DFT (LDA) predicts that a nanosheet of GeBiInTe4 (remark: doubtful) has an electron affinity of 4.79 eV.
rev-vdW-DF2 predicts that W4S7Se (P3m1) (-2% uniaxial strain along [11-20]) has a volume of 18.1 Å³/atom.